With PBE+D3(BJ), we obtain for BeBrCl (Ima2) (1 + 1 superlattice) a mean separation ⟨d⟩ between chlorine and its 2 closest neighbors of 2.026 Å.